Calculated properties

Compound; Symmetry; System; lab value; Method; Remark; Result
Zn3Cd2MgO6; #156; V_O^{0} defect (site 2 of 6), 36-atom supercell, referenced to the pure elements; -; PBE; -; formation enthalpy 3.25 eV
GaInPAs; #156; In_Ga^{0} defect (next to 1 As and 3 P), 32-atom supercell, referenced to the pure elements; -; PET-OMat-S (machine-learned potential); -; formation enthalpy 0.12 eV
GaLiO2; #33; (100) facet, d_slab = 8.1 Å; -; r2SCAN; -; conduction band minimum below the vacuum level 3.47 eV
B6P; #166; V_P^{0} defect, 28-atom simulation cell; undoped B6P (R-3m): band gap 3.3 eV (300 K, indirect); HSE06@PBE; doubtful; calculated widest band gap in the vicinity of the Fermi level 0.626 eV
InAgI4; #164; Te_I defect (site 3 of 4), 1/24 substitution; -; LDA; doubtful: it includes the strain energy of another functional's geometry; energy of substitution 0.70 eV
ordered PbSe0.6Te0.4; #12; (100) facet, d_slab = 19.1 Å; -; LDA; doubtful: it includes the strain energy of another functional's geometry; surface energy γ 0.46 J/m²
VTaSb2O10; #8; -; -; PBEsol; doubtful; conduction-band effective mass 0.66 m_0
hexagonal-diamond Ge; -; (0001) facet, 16.8 Å thick hydrogen-passivated film; -; HSE06; -; calculated energy band gap 0.53 eV